Calculated properties

bare h-La2O3(0001), surface O atom (bonded to 4 La; 1.0 Å below the adsorbate-free surface's top heavy atom) beside reacted acetylacetone (enol) (split into C5H7O2 (on La) and H (on O)), coverage 0.83 per nm² by r2SCAN ΔSCF on r2SCAN+rVV10 geometries (remark: its lab check passed, but had no case like this; the substrate's O line converged slowly; other products may be lower) => O 1s CLS in the initial-state approximation, relative to the substrate peak -0.27 eV
bare, unpassivated (-111) surface of the monoclinic polymorph of HfO2, O atom (bonded to O and 2 Hf of the surface) of adsorbed atomic O, coverage 0.76 per nm² by r2SCAN ΔSCF on r2SCAN+rVV10 geometries (remark: not checked against measurements) => O 1s initial-state shift vs. O bound to 2 H in H2O(g) 1.97 eV
SiO2 on 4H-SiC(0001) and (000-1), O atom (bonded to 2 Si at 1.60 to 1.76 Å with an angle of 116°; 2.9 Å from the defect's centre; 0.4 Å into the amorphous SiO2 from the interface at the C face (000-1) of 4H-SiC) at a Si vacancy (charge -1; spin moment 1 μB; 1.4 Å into the 4H-SiC from the interface at the C face (000-1) of 4H-SiC) in a stack by PBEsol ΔSCF on HSE06 geometries (remark: atoms' shifts narrowly missed their lab check; one small model of the interface; atoms move off their sites) => ΔE_init(O 1s) relative to the mean binding energy inside defect-free a-SiO2 -1.13 eV, core-hole relaxation contribution to the O 1s chemical shift vs. the defect-free a-SiO2 interior average -1.02 eV
α-cristobalite SiO2(101) slab with single (Q3) silanols at a coverage of 4.9 nm⁻², surface O atom (bonded to Si, and to Sb of the adsorbate; 0.4 Å below the adsorbate-free surface's top heavy atom) beside the adsorbed product of the step O-Sb(NMe2)2* + H2O → O-Sb(NMe2)(OH)* + HNMe2 (earlier: Sb(NMe2)3 binds at O-H and loses NMe2 as HNMe2), coverage 0.61 per nm² by r2SCAN ΔSCF on r2SCAN+rVV10 geometries (remark: its lab check passed, but had no case like this; the product may have lower forms) => O 1s CLS in the initial-state approximation, relative to the substrate peak -0.06 eV